Simulation summary

one-shot HSE06 on r2SCAN+rVV10 orbitals and geometries predicts that a free-standing (111) film of 5 cation layers cut from monoclinic (P21/c) Hf0.5Zr0.5O2 (Hf and Zr in alternate planes, with 1 HF taken up on each face per 49 Å² cell) (remark: not checked against measurements; sensitive to the arrangement of H; the k-mesh can miss a band edge) has a two-surface average ionization energy (IE) of 8.36 eV, an electron affinity χ (two-surface average) of 2.80 eV and a calculated band-gap energy (counting any surface states) of 5.6 eV.

r2SCAN+rVV10 gives a freestanding ZrO2 membrane with (110) faces and 8 cation layers, derived from the monoclinic P21/c polymorph (bare slab subjected to a biaxial strain of +3%) (remark: the same calculation in HSE06 missed its lab check; the k-mesh can miss a band edge) an ionization energy (IE) from the bulk VBM to the mean vacuum level of the two faces of 6.09 eV.

r2SCAN+rVV10 predicts that a freestanding HfO2 membrane with (100) faces and 5 cation layers, derived from the monoclinic P21/c polymorph (bare surfaces) (remark: not checked against measurements; the k-mesh can miss a band edge) has an ionization energy (IE) on the side with the higher vacuum energy of 7.54 eV, an ionization energy of the surface with the lower vacuum level of 7.29 eV, an electron affinity (EA) at the higher-vacuum-level face of 3.31 eV, an electron affinity (EA) on the lower-vacuum-level side of 3.05 eV and a calculated band-gap energy (counting any surface states) of 4.2 eV.